{"formula": "TiN", "sg": "Fm-3m", "case": "Si on N's site, rich limits set by the pure elements or spontaneous vacancies, ignoring other compounds", "xc": "r2SCAN", "remark": "not checked against measurements", "E_sol(Si), Ti-rich, μ_Si = E_bulk(Si) [eV]": 4.07, "E_sol(Si), N-rich, μ_Si = E_bulk(Si) [eV]": 6.29}
{"formula": "hydrogenated silicon nitride glass (SiN:H, H atomic fraction 20%) represented by Si44N62H26", "case": "one CO2 molecule, most favorable site in one cell, center to nearest glass atom 1.74 Å before insertion, shortest contact after insertion 1.97 Å for O–H", "xc": "r²SCAN+rVV10", "remark": "not checked against measurements; the glass is a bond-switching model; for the intact gas, which may also react with the glass", "energy of solution from the gas phase (negative if energetically favourable) [eV]": 0.37, "change in zero-point energy on dissolution [eV]": 0.04}
{"formula": "an extra Rh atom in amorphous TaC", "case": "relaxed from the largest voids, mean over sites", "xc": "PBEsol on r²SCAN geometries", "remark": "not checked against measurements; a learned potential made the glass; the glass settled further at some sites", "incorporation energy with respect to bulk Rh [eV]": -1.34}
{"formula": "organosilicate glass (SiCOH) with two methyl groups to three Si (modelled as Si27C18O45H54)", "case": "one NH3 molecule, at one cell's lowest site, centred 1.19 Å from the nearest atom of the undisturbed glass, closest contact H to H 2.44 Å", "xc": "PBE0-D3(BJ) on r²SCAN+rVV10 geometries", "remark": "not checked against measurements; the glass is a bond-switching model", "energy of solution from the gas phase (negative if energetically favourable) [eV]": -0.38}
{"formula": "MoSi2", "sg": "I4/mmm, No. 139", "case": "Ru_Mo defect, rich limits from the elemental reference phases or the onset of spontaneous vacancy formation, neglecting secondary compound phases", "xc": "r2SCAN", "remark": "not checked against measurements; may not be converged with the cell's size", "E_sol(Ru), Mo-rich, μ_Ru = E_bulk(Ru) [eV]": 0.54, "E_sol(Ru), Si-rich, μ_Ru = E_bulk(Ru) [eV]": -0.87}
{"formula": "W2C", "sg": "P-31m, No. 162", "case": "Ag_W defect", "xc": "PBEsol on r²SCAN geometries", "remark": "not checked against measurements", "dissolution energy of Ag with elemental bulk Ag and W as reference states [eV]": 2.51}
{"formula": "an extra In atom in hydrogenated amorphous silicon carbonitride (SiCN:H) with 39% H", "case": "charge 0, mean over cells' lowest sites", "xc": "r2SCAN", "remark": "not checked against measurements; the glass is a bond-switching model", "incorporation energy with respect to bulk In [eV]": 1.69, "solution energy (atomic In reference) [eV]": -0.70}
{"formula": "interstitially incorporated Ru in amorphous Ru70Ta30", "case": "largest-void insertion with ionic relaxation, mean of the per-site values", "xc": "r2SCAN", "remark": "not checked against measurements; a learned potential made the glass", "incorporation energy with respect to bulk Ru [eV]": 0.16}